Computed values

At the PBEsol at r2SCAN's lattice level, a silicon-for-hafnium substitution paired with a carbon-for-oxygen substitution in m-hafnium oxide (net charge +4, oxygen site of coordination number 3, defect symmetry C1) shows an average distance between the defect C atom and 2 neighboring O atoms of 1.283 Å and an average distance between the defect Si atom and 2 neighboring O atoms of 1.740 Å. According to RPBE at r2SCAN's lattice, a zinc-for-indium substitution paired with a carbon-for-oxygen substitution in c-indium oxide (C1 geometry, q = +3) has an average distance between the defect C atom and 2 neighboring O atoms of 1.291 Å. According to RPBE at r2SCAN's lattice, a silicon-for-zirconium substitution paired with a carbon-for-oxygen substitution in baddeleyite (zirconia) (net charge +4, oxygen site of coordination number 3, defect symmetry C1) has an average distance between the defect C atom and 2 neighboring O atoms of 1.285 Å and an average distance between the defect Si atom and 2 neighboring O atoms of 1.735 Å.